{"formula": "cubic perovskite AuCsCl3", "xc": "r²SCAN+rVV10", "magnetization M [μB/atom]": 0.00}
{"formula": "TiSrO3", "sg": "No. 167", "xc": "an optimally tuned hybrid with spin-orbit coupling", "calculated E_gap [eV]": 3.67, "lab value": "TiSrO3 (perovskite): band gap = 3.2 eV (approximate value)"}
{"formula": "SnLiF3", "sg": "No. 160", "xc": "r2SCAN meta-GGA", "electronic contribution to the dielectric constant from r2SCAN": 2.99}
{"formula": "AlIr2La6", "sg": "No. 71", "xc": "r2SCAN meta-GGA", "cell volume per atom [Å³ per atom]": 30.0}
{"formula": "AgMnF3", "sg": "Cmcm", "xc": "r²SCAN+U", "volumetric mass density [g/cm^3]": 5.53, "decomposition energy ΔEd (compound minus competing phases) [meV per atom]": 36}
{"formula": "Zn3RhRuCa", "sg": "No. 191", "xc": "r2SCAN meta-GGA", "calculated E_gap [eV]": 0.00}
{"formula": "CoFeSc", "sg": "No. 91", "xc": "DFT (PBE)", "magnetization M [μB/atom]": 0.94}
{"formula": "Fe6O5Cl8", "sg": "Cm", "xc": "r²SCAN+U", "magnetization M [μB/atom]": 0.00}